{"formula": "reaction Ni(CH3CH(CH2)NCHCHNCH(CH3)CH3)(iPr-dad)* → Ni(iPr-dad)* + CH3CH(CH2)NCHCHNCH(CH3)CH3* on Al-terminated NiAl(100)", "case": "iPr-dad: 1,4-diisopropyl-1,4-diazabutadiene", "xc": "optB88-vdW//rev-vdW-DF2", "remark": "the same calculation in rev-vdW-DF2 missed its lab check; the saddle has no imaginary mode on a rigid slab; DFT didn't follow the whole path", "activation barrier from the adsorbed reactant [eV]": 0.79}